First-principles data

bare (-111)-oriented monoclinic HfO2 surface, one impact of a neutral 25 eV H atom, incident along the normal, on a line that passes 0.80 Å from O 1.2 Å below the top and 1.59 Å from Hf 1.2 Å below the top, slab at 0 K
functional: r²SCAN molecular dynamics
remark: not checked against measurements; the error in the total energy is over a tenth of the energy lost; the slab is thin for this impact; one trajectory, not a mean
kinetic energy of the transmitted H: 23.54 eV
share of its energy that the transmitted H keeps: 94.2 %